Simulation summary

Within harmonic transition-state theory on rev-vdW-DF2, scission of surface-bound CCHCHCH(C)O into surface-bound CCHCHCHO and a carbon adatom on Ru(10-11) (remark: this method missed its lab check on barriers) is found to have a log10 of the forward rate constant in s⁻¹ at 200 °C of 6.4, a log10 of the forward rate constant in s⁻¹ at 300 °C of 7.6, a log10 of the forward rate constant in s⁻¹ at 400 °C of 8.4 and a log10 of the reverse rate coefficient in s⁻¹ per surface site at 300 °C, for unit coverages of the reacting species of -3.4.
CCHCHC(a) → CCHCC(a) + H(a) on the Mo(110) facet was studied in harmonic transition-state theory on r²SCAN+rVV10//rev-vdW-DF2 (remark: the same calculation in rev-vdW-DF2 missed its lab check on barriers), where its log10 of the forward rate constant in s⁻¹ at 200 °C equals 3.5, its log10 of the forward rate constant in s⁻¹ at 300 °C equals 5.1, its log10 of the forward rate constant in s⁻¹ at 400 °C equals 6.3 and its log10 of the reverse rate coefficient in s⁻¹ per surface site at 300 °C, for unit coverages of the reacting species equals 3.5.